According to r2SCAN, CuSiO3 (copper metasilicate) in Pmn21 (remark: doubtful: it relaxed to a cell whose proportions differ from the given one's by over 8%) has a mean density of states in a window of roughly ±0.2 eV centred on EF of 0.295 states/eV per atom.
According to WC, C1 Cu3 Se1 in Amm2 has a mean density of states in a window of roughly ±0.2 eV centred on EF of 0.492 states/eV per atom.
At the LDA (VWN) level, N5 Nb1 Zr4 in Immm shows a mean density of states in a window of roughly ±0.2 eV centred on EF of 0.371 states/eV per atom.
At the PBE level, InAl3 in P63/mmc (remark: doubtful) shows a mean density of states in a window of roughly ±0.2 eV centred on EF of 0.383 states/eV per atom.